DFT results

When BiSbTe3 (R3m) is calculated with r2SCAN+rVV10, the area-normalized exfoliation energy is 19.7 meV/Å^2, the monolayer ionization potential is 5.299 eV, the 2D magnetization M_2D of a freestanding layer is 0 μB per nm², the calculated difference between the minimum direct gap and the fundamental band gap of the freestanding monolayer is 0.17 eV and the calculated bulk-to-monolayer band-gap widening is 0.53 eV.
We ran r2SCAN on Bi7O32TiV8 (P1) (remark: the magnetic order is undecided) and found that its total magnetic moment per atom is 0.02 μB per atom.
We ran HSEsol on pyrochlore lutetium dititanate (Fd-3m) and found that its total magnetic moment per atom is 0.00 μB per atom.
When O8TlV4 (Cm) is calculated with HSE06, the largest site-resolved magnetic moment is 1.49 Bohr magnetons, the μ_0M is 0.40 T and the min(E_non-FM) − E_FM is 1 meV per magnetic atom.